DFT results

O vacancy near the SiO<sub>2</sub>/Si<sub>0.75</sub>Ge<sub>0.25</sub>(110) interface, with Si<sub>0.75</sub>Ge<sub>0.25</sub> strained to Si, 0.6 Å from interface 2 in a-SiO<sub>2</sub>, coordinated by 2 Si | r²SCAN (remark: one site in one model; one charge is only metastable; the same calculation in HSE06 missed its lab check) | (+1/0) charge transition level above the VBM of Si<sub>0.75</sub>Ge<sub>0.25</sub> -2.95 eV